DFT results

Q: What does DFT (r2SCAN) give for orthorhombic vanadium chromium boride (VCrB4) (space group No. 51) (using the VWB4 cell parameters)?
A: The bulk modulus B is 203 GPa.

Q: What does DFT (r2SCAN) give for anatase-type tin(IV) oxide?
A: The formation energy from the elements is -1.81 eV atom⁻¹.
As measured, SnO2 (P42/mnm) has a formation enthalpy of -577.6 kJ/mol, or -1.995 eV/atom (298 K).

Q: What does MACE-MPA-0+D3(BJ) (machine-learned potential) give for monoclinic Ga2Al4P3As3 (space group No. 6)?
A: The formation energy from the elements is -0.45 eV atom⁻¹.

Task: estimate the HSE06+D3(BJ) result for monoclinic C7H3F2N (space group No. 11).
Answer: conduction-band effective mass 2.39 mₑ

Task: estimate the DFT (LDA) result for tetragonal LiAlSe2 (lithium aluminum diselenide) (space group No. 122) (under uniaxial strain of -2.4% in the [100] direction).
Answer: conduction-band effective mass 0.38 mₑ

Q: What does DFT-PBEsol give for monoclinic Co2Pt2NiAl intermetallic (space group No. 12) (spin-parallel state)?
A: The cell volume per atom is 12.5 Å³ per atom.

Task: estimate the hybrid DFT (HSE06) result for monoclinic ordered Hf0.5Zr0.5TiCN (space group No. 12).
Answer: cell volume per atom 11.0 Å³ per atom

Task: estimate the DFT (r2SCAN) result for MgNbO3 (space group Cmcm).
Answer: DOS within ~0.2 eV of E_F 0.155 states/eV per atom